PBEsol on rescaled r2SCAN geometries predicts that a free-standing (100) slab, 1.1 nm thick, of cobalt monosilicide (CoSi) (space group P213, #198) (20 atomic layers thick, Co/Si termination on both sides, each cut 0.87 Å above the adjacent Co/Si layer, ordered N adsorption on the top side at a coverage of 5.2 atoms/nm²) (remark: functionals differ widely on its moments) has a maximum magnetic moment per atomic site of 0.34 Bohr magnetons, a minimum local magnetic moment (negative if antiparallel to the largest) of 0.00 Bohr magnetons and a signed sum of atomic magnetic moments in the 21-atom cell of 0.95 Bohr magnetons.
rev-vdW-DF2 predicts that the band of the O-H stretch of weakly hydrogen-bonded OH bonded to Si (one mode per cell) at the reacting site after the step O-HfI3* + H → O-HfI2* + HI (earlier: HfI4 binds at O-H and loses I as HI) on hydroxylated α-cristobalite SiO2(101) (single silanols, 4.9 OH/nm²) (A_cell = 1.6 nm²) (remark: such values missed their lab check in r2SCAN+rVV10; the product may have lower forms) has a harmonic vibrational wavenumber ν̃ of 3405 cm^-1.
optB86b-vdW on r2SCAN geometries gives Bi migration by the vacancy mechanism in NbC (space group Fm-3m) (on C's site, paired with a vacancy of C) (remark: not checked against measurements; activation energies built on it missed their lab check) a 3D migration barrier of 3.52 eV and an energy of the highest solute–vacancy exchange transition state above the lowest-energy solute–vacancy pair of 2.99 eV.
r2SCAN+rVV10 gives wurtzite-structure GaN containing 4.17 at.% lithium and 8.33 at.% silicon relative to total cations (stress-free, single Ga42Si4Li2N48 special quasirandom structure, collective polarization reversal through the hexagonal-BN-like intermediate) (remark: not checked against measurements) a ΔEsw (switching barrier) of 468.3 meV per formula unit, an energy difference between the reversed and initial states at fixed dopant positions of -2.3 meV per formula unit and a Psp (half the switching charge along c) of 135.6 μC/cm2.